Q: What does LDA give for V3Mn (Fm-3m) (remark: doubtful: it includes the strain energy of another functional's geometry)?
A: The formation enthalpy is -0.2 eV/atom.